Crystal & Space group & Case & Method & Remark & Surface energy [J/m²] \\
\hline
trigonal LaO6Y3 & P3m1 & (11-20) surface, film 7.4 angstroms in thickness & DFT-r2SCAN & - & 1.33 \\
tetragonal AlInN2 & I-42d & (110) surface, film 6.7 angstroms in thickness & DFT-PBE & - & 1.69 \\
orthorhombic gadolinium scandium oxide & - & (100) surface, film 11.5 angstroms in thickness & DFT-PBE & - & 1.11 \\
V2HfSi & Fm-3m & (110) surface, 8.6 Å film & DFT-PBE & doubtful: it includes the strain energy of another functional's geometry & 1.58 \\